1. gaseous Sn(O)Me2, name: dimethyloxotin: binary-encounter-Bethe (BEB) theory on Hartree-Fock orbitals with an ωB97M-V threshold (remark: not checked against measurements) 70 eV total electron ionisation (EI) cross-section 11.9 Å², 100 eV total electron ionisation (EI) cross-section 11.5 Å², 200 eV total electron ionisation (EI) cross-section 9.02 Å², 500 eV total electron ionisation (EI) cross-section 5.25 Å², 1000 eV total electron ionisation (EI) cross-section 3.17 Å²